First-principles data

With r²SCAN+rVV10 shifted to the HSE06 gap, we obtain for La6FeBr10 (space group P41) an ordinary refractive index at 589 nm of 2.70 and a RI at 589 nm (along c) of 2.88.
Calculations on ZnBeTe2 (space group Cm) with r²SCAN+rVV10 shifted to the HSE06 gap yield an index of refraction for 589 nm light polarized perpendicular to the bc-plane of 2.86, an index of refraction along b at a wavelength of 589 nm of 2.86 and a RI at 589 nm (along c) of 2.89.